- AgF6Pt [P-1, No. 2]: r²SCAN ∂E_g/∂p 11.5 meV/GPa, calculated bandgap volume deformation potential α_V -0.39 eV, calculated change in the smallest direct energy gap per unit volumetric strain -0.36 eV, logarithmic volume derivative of the magnetic moment 0.00, K 33.9 GPa